Task: estimate the harmonic transition-state theory on optB88-vdW//rev-vdW-DF2 result for CH3CH2I(ads) → CH2CH2I(ads) + H(ads) on Mo(110) at a Br precoverage of 5.3 nm⁻² (periodic surface cell of 1.12 square nanometres) (remark: the same calculation in rev-vdW-DF2 missed its lab check on clean surfaces' barriers; the layer rearranges into a higher form than its reference, and a lower one may exist; any barrier to entering the layer is left out; the saddle is mainly another motion than the bond's breaking; further bonds break past the saddle).
Answer: log10 of the reaction probability per collision from the gas (300 °C, if the layer doesn't block it) 0.0